Calculated properties

NaCrF6 [Pnma] by r2SCAN+U -> mean Na Bader volume 8.3 Å^3, mean Cr Bader volume 5.7 Å^3, mean F Bader volume 15.0 Å^3
MnTiSnO6 [P42nm] by HSE06 -> maximum magnitude of the atomic-sphere moment μ(Mn) 2.65 μ_B
tetragonal HfNi7As2 [I4/mmm, no. 139] by r2SCAN -> imaginary part of the dielectric constant due to interband transitions at 3 eV 13, imaginary part of the dielectric constant due to interband transitions at 5 eV 7.1
tetragonal Pd6GaSn [P4/mmm, no. 123] by r2SCAN -> mean atomic volume 15.3 Å³/atom
tetragonal SrCu4Si2 [I4/mcm, no. 140] by r2SCAN -> mean atomic volume 15.3 Å³/atom
monoclinic BaRhIn [C2/m, no. 12] by r2SCAN -> Vzz at the Ba nucleus -5.28 ×10²¹ V/m², asymmetry parameter η of the Ba EFG tensor 0.02, unsigned quadrupole coupling constant (QCC) of Ba 30.1 MHz, highest ν_NQR(Ba) 15.1 MHz, Vzz at the Rh nucleus 7.66 ×10²¹ V/m², asymmetry parameter η of the Rh EFG tensor 0.06
monoclinic LiBaPuO5 [C2/c, no. 15] by r2SCAN -> mh* (⊥ bc plane) 1.4 m_0, hole eff. mass (b direction) 2.5 m_0, hole effective mass along c 8.3 m_0
orthorhombic HfNb [Imma, no. 74] by r2SCAN -> mean Bader effective charge QB of Hf 0.65 e, mean Bader effective charge QB of Nb -0.65 e